First-principles data

crystal & symmetry & case & theory & result \\
\hline
NaAlTe2 & I4/mcm & - & HSE06 & theoretical direct band gap 2.03 eV \\
orthorhombic MgGa2SiN4 & No. 31 & - & r²SCAN & E_f -1.00 eV atom⁻¹ \\
ZrFe2Si2 & I4/mmm & (001) surface & r²SCAN & surface energy σ 2.25 J/m^2 \\
cubic Tb3BiO6 & No. 206 & - & PBEsol & PBEsol bandgap without the f bands for the valence state in the Hubbard-I approximation 2.5 eV \\
orthorhombic BiNb3O10 & No. 70 & - & HSE06 & theoretical direct band gap 2.20 eV \\
(11-22) hexagonal Zr2VAl3 surface & No. 194 & - & r²SCAN & vacuum work function 4.12 eV \\
cubic InGa3Sb4 & No. 215 & H interstitial & the study of a defect (r2SCAN+rVV10, against HSE06's band edges) & defect formation energy E_f (EF at midgap, most favorable chemical potentials) 1.90 eV \\
Pd6In2B & Fm-3m & - & r²SCAN & bulk modulus B 162 GPa \\
(0001) hexagonal SrY4Si3O13 surface & No. 174 & - & r²SCAN & surface energy σ 0.98 J/m^2 \\
rhombohedral Ni3CuAl3Si & No. 146 & - & r²SCAN & mass per unit volume 6.04 g/cm³; energy relative to the most stable decomposition products 60 meV/atom; E_coh per atom 4.65 eV atom⁻¹; electronic DOS g(EF) 0.31 per eV per atom \\
orthorhombic Rb2Zn2BeSe4 & No. 72 & - & HSE06 & theoretical energy band gap 3.35 eV \\
(103) monoclinic Ge2SeS surface & No. 11 & - & r2SCAN+rVV10 & surface energy σ 0.33 J/m^2 \\